Calculated properties

* amorphous InGaZnO₄ quenched at 270 K/ps, Ga atom (bonded to 4 O; 3.50 Å from the defect) at interstitial H (charge -1; as a hydroxyl; nearest metals Zn at 2.6 Å, Zn at 2.7 Å, Zn at 2.8 Å, In at 2.9 Å and In at 3.3 Å): r2SCAN (remark: not checked against measurements; a learned potential made the glass; metals trap two of the electrons, and in HSE06 such forms are almost never as stable as charge +1; includes a lasting rearrangement of the glass; without the cell's charged background, about 0.2 eV higher per unit of positive charge; with the core hole its sign may differ) initial-state Ga 1s binding-energy shift (relative to its element's mean in the defect-free film) 0.32 eV, initial-state Ga 1s binding-energy shift (relative to the same atom without the defect) -0.05 eV